Computed values

Al₃Ir₄Mg (P4/mmm) / PBEsol / room-temperature resistivity 1.7 micro-ohm cm
AuSiTh (P-6m2) / r²SCAN / room-temperature resistivity 110.8 micro-ohm cm
CaTl₂ (P6₃/mmc) / r²SCAN / room-temperature resistivity 45.6 micro-ohm cm
SeSiZr (P4/nmm) / PBEsol / room-temperature resistivity 19.9 micro-ohm cm
Au₃Li (I4/mmm) / PBEsol / room-temperature resistivity 5.0 micro-ohm cm
cubic BaMoO₃ / PBEsol / room-temperature resistivity 9.1 micro-ohm cm [observed: resistivity 2000 μΩ cm (300 K)]
HfNbMo4 (P4/mmm) / r²SCAN / room-temperature resistivity 6.5 micro-ohm cm
AuPd₄Se₂Tl₂ (P4/mmm) / r²SCAN / room-temperature resistivity 62.8 micro-ohm cm
Be₂Ta (Fd-3m) / r²SCAN / room-temperature resistivity 28.8 micro-ohm cm
AlCu₃ (P6₃/mmc) / r²SCAN / room-temperature resistivity 4.2 micro-ohm cm
NbSe₄TaTl₂ (P-6m2) / PBEsol / room-temperature resistivity 149.8 micro-ohm cm
L21 AlCu₂Sc / r²SCAN / room-temperature resistivity 13.6 micro-ohm cm